DFT results

crystal & system & theory & remark & shortest Zr-N distance from the solute [Å] & shortest Zr-Rh distance from the solute [Å] & shortest Zr-Si distance from the solute [Å] & Bader charge of the Zr solute [e] & Voronoi volume of the Zr solute [Å³] \\
\hline
interfacial Zr in the Rh(111)/Si3N4(0001) coincidence interface (beta polymorph of Si3N4) & most energetically favourable site, 1 impurity atom per 1.56 nm², cell matching 25:3, misorientation 30°, strain on Si3N4 2%/2% & r²SCAN & an idealized interface, with no sites tried inside the Si3N4 & 2.32 & 2.61 & 2.85 & 1.94 & 15.2 \\